{"compound": "a free-standing (001) film of 6 cation layers cut from antipolar orthorhombic (Pbca) ZrO2", "system": "indexed on a 10.1 × 5.3 × 5.1 Å cell, at +3% biaxial strain, bare", "method": "one-shot HSE06 on r²SCAN+rVV10 orbitals and geometries", "remark": "not checked against measurements; the k-mesh can miss a band edge", "ionisation energy (mean of both faces) [eV]": 8.72, "electron affinity (mean of both faces) [eV]": 3.47, "calculated band gap (counting any surface states) [eV]": 5.25}
{"compound": "free-standing (110) slab of cubic (Fm-3m) HfO2 with 8 cation layers", "system": "pristine surface", "method": "HSE06 on r²SCAN+rVV10 geometries", "remark": "not checked against measurements; the film left that phase as it relaxed, and what it became depends on the search; the k-mesh can miss a band edge", "ionisation energy (mean of both faces) [eV]": 6.25, "electron affinity (mean of both faces) [eV]": 1.26, "calculated band gap (counting any surface states) [eV]": 4.99}